According to transition-state theory on CCSD(T)//PBE0-D3(BJ), the gas-phase reaction In(OiPr)3 + H2O → In(OH)(OiPr)2 + iPrOH (remark: not checked against measurements; the saddle lies below the separated products; the reactants first form a complex; the barrier from the reactants' complex may be much higher) has a log10 of the rate per molecule in s⁻¹ at a co-reactant partial pressure of 100 Pa and 300 °C of 6.7 and a log10 of the rate per molecule in s⁻¹ at a co-reactant partial pressure of 100 Pa and 400 °C of 6.1.
According to transition-state theory on r2SCAN-D4//PBE0-D3(BJ), the gas-phase reaction Co(MeCp)(CO)2 + NH3 → Co(NH2)(CO)2 + MeCpH (remark: not checked against measurements; the saddle lies below the separated products; a ground state's spin is unsure; the products need a change of spin; the barrier from the reactants' complex may be much higher) has a log10 of the rate per molecule in s⁻¹ at a co-reactant partial pressure of 100 Pa and 200 °C of -16.4, a log10 of the rate per molecule in s⁻¹ at a co-reactant partial pressure of 100 Pa and 300 °C of -13.1 and a log10 of the rate per molecule in s⁻¹ at a co-reactant partial pressure of 100 Pa and 400 °C of -10.8.